First-principles data

## an extra Cd atom in porous organosilicate glass (SiCOH) with two methyl groups to three Si, charge 0, mean over cells
PBEsol on r2SCAN geometries results
remark: not checked against measurements; the glass is a bond-switching model
barrier to migrate 10 Å from its lowest site: 0.05 eV